Calculated properties

formula, system, method, remark, ⁶⁹Ga isotropic hyperfine coupling [MHz], "b(⁶⁹Ga) (axial hf term, A∥ = a + 2b) [MHz]"
GaN, "Ga_N defect, charge 0, spin 1, about C3v symmetry, nucleus: Ga with 4 N at 1.95 to 1.96 Å, 3.73 Å from the atom with the most spin, mean of 3 alike", PBEsol on HSE06 geometries, the isotropic part lacks core polarization, -9.37, 0.27